Computed values

When the (110) facet of thortveitite (Sc₂Si₂O₇) in C2/m (10.1 Å film) is calculated with LDA, the surface energy is 1.2 J/m².

When the (010) surface of monoclinic HfO2 in P21/c (10.4 Å film) is calculated with PBE (remark: doubtful: the cell's symmetry or starting geometry may have kept it from a lower structure), the surface energy is 2.4 J/m².

We ran rev-vdW-DF2 on the (110) surface of Au3Cu in P4/mmm (8.1 Å film) (remark: doubtful: it includes the strain energy of another functional's geometry) and found that its surface energy is 1.4 J/m².

When the (110) facet of zinc-blende GaN (9.5 Å film) is calculated with PET-OMat-S+D3(BJ) (machine-learned potential), the surface energy is 2.1 J/m².

When the (010) surface of BaSe2 in C2/c (9.6 Å film) is calculated with r2SCAN, the surface energy is 0.6 J/m².

We ran MEAM (force field) on the (100) facet of Co₄Pd₃ in C2/m (15.6 Å film) and found that its surface energy is 2.2 J/m².

We ran PET-MAD-S 1.6 (machine-learned potential) on the (110) surface of TaNb3 in Fm-3m (9.4 Å film) and found that its surface energy is 2.2 J/m².

We ran r2SCAN on the (100) facet of t-ZrO₂ (9.0 Å film) and found that its surface energy is 1.6 J/m². When ZrO2 (tetragonal, P42/nmc) is measured, the mean surface energy is 0.9 J/m² (nanostructure, surface enthalpy, nanocrystalline samples, area from XRD crystallite size, oxide melt solution calorimetry).